Simulation summary

With r²SCAN+rVV10, we obtain for PaAuTlTe4 (P2_1/m, No. 11) a density of states at the Fermi energy of 0.23 per eV per atom. With DFT-r2SCAN, we obtain for Hf5Sb9 (P4/n, No. 85) a density of states at the Fermi energy of 0.36 per eV per atom. With DFT-r2SCAN, we obtain for Zr3SiN (Cmcm, No. 63) a density of states at the Fermi energy of 0.43 per eV per atom. Calculations on Pd8Ti2Zr (C2/m, No. 12) with DFT-r2SCAN yield a density of states at the Fermi energy of 0.57 per eV per atom. With DFT-r2SCAN, we obtain for SnNbTa (I4mm, No. 107) a density of states at the Fermi energy of 0.39 per eV per atom. With DFT-r2SCAN, we obtain for TiCaAs2 (R-3m, No. 166) a density of states at the Fermi energy of 0.20 per eV per atom. Calculations on InAg4Y5 (P4/mmm, No. 123) with DFT-r2SCAN yield a density of states at the Fermi energy of 0.67 per eV per atom. Calculations on Cu3SiSe4 (I-42m, No. 121) with DFT-r2SCAN yield a density of states at the Fermi energy of 0.69 per eV per atom. With DFT-r2SCAN, we obtain for YAu2Ga (P63/mmc) a density of states at the Fermi energy of 0.47 per eV per atom. With DFT-r2SCAN, we obtain for Ta2Zr (P6_3/mmc, No. 194) a density of states at the Fermi energy of 1.54 per eV per atom. With DFT-r2SCAN, we obtain for Ir2MgSc3 (P4/mmm, No. 123) a density of states at the Fermi energy of 0.37 per eV per atom. Calculations on Ca3Pd2Si4 (C2/m) with DFT-r2SCAN yield a density of states at the Fermi energy of 0.48 per eV per atom. With r²SCAN+rVV10, we obtain for Rb3U3VS8 (R-3m) a density of states at the Fermi energy of 0.24 per eV per atom. With DFT-r2SCAN, we obtain for PdCo7 (P-6m2, No. 187) a density of states at the Fermi energy of 0.84 per eV per atom. Calculations on AgLa2As (Cmcm, No. 63) with r²SCAN+rVV10 yield a density of states at the Fermi energy of 0.52 per eV per atom. With DFT-r2SCAN, we obtain for NbVSb4 (Cm) a density of states at the Fermi energy of 0.16 per eV per atom. With DFT-r2SCAN, we obtain for SrIr6In6 (Immm) a density of states at the Fermi energy of 0.73 per eV per atom. With DFT-r2SCAN, we obtain for W2Ce2N5H (Amm2, No. 38) a density of states at the Fermi energy of 0.62 per eV per atom. With DFT-r2SCAN, we obtain for ReAmRa2O6 (Fm-3m, No. 225) a density of states at the Fermi energy of 0.23 per eV per atom. With DFT-r2SCAN, we obtain for WFe4Pd (F-43m) a density of states at the Fermi energy of 0.69 per eV per atom. With DFT-r2SCAN, we obtain for Mn5MoNb4 (P4/mmm, No. 123) a density of states at the Fermi energy of 0.55 per eV per atom. Calculations on Ti2Se (Pnnm, No. 58) with DFT-r2SCAN yield a density of states at the Fermi energy of 0.63 per eV per atom. Calculations on PbPd2La2 (P4/mbm, No. 127) with DFT-r2SCAN yield a density of states at the Fermi energy of 0.52 per eV per atom. Calculations on IrRh5Mo2 (Amm2, No. 38) with DFT-r2SCAN yield a density of states at the Fermi energy of 0.78 per eV per atom. Calculations on AlPtNiTi (F-43m, No. 216) with DFT-r2SCAN yield a density of states at the Fermi energy of 0.79 per eV per atom. With DFT-r2SCAN, we obtain for MoCa3N3 (P6_3/m, No. 176) a density of states at the Fermi energy of 0.30 per eV per atom. Calculations on Pt3Pd2W (P2/m, No. 10) with DFT-r2SCAN yield a density of states at the Fermi energy of 0.75 per eV per atom. Calculations on CoFeNb4 (I422, No. 97) with DFT-r2SCAN yield a density of states at the Fermi energy of 0.84 per eV per atom. With DFT-r2SCAN, we obtain for Ho4FeGa12 (Im-3m) a density of states at the Fermi energy of 0.25 per eV per atom. With DFT-r2SCAN, we obtain for Y2AsO (Pmmn, No. 59) a density of states at the Fermi energy of 0.33 per eV per atom. With DFT-r2SCAN, we obtain for PtRhHfMg (F-43m, No. 216) a density of states at the Fermi energy of 0.59 per eV per atom. With DFT-r2SCAN, we obtain for Co6ZrGe6 (Immm, No. 71) a density of states at the Fermi energy of 0.55 per eV per atom.